First-principles data

Task: estimate the GGA-PBEsol result for a Hf<sub>Ti</sub> center (6-fold site) in eta-Ti<sub>4</sub>Cu<sub>2</sub>O (1 in every 16 substituted).
Answer: density of states within about 0.4 eV of the Fermi level 0.883 states/eV per atom, spin polarisation near the Fermi level -1.97 %, net spin moment of the cell 1.165 μB and largest spin moment on one atom 0.069 μB

Q: What does optB88-vdW give for substitutional scandium on the mercury site in cinnabar-type HgSe (site fraction 1/12)?
A: The computed gap between filled and empty levels is 0.000 eV.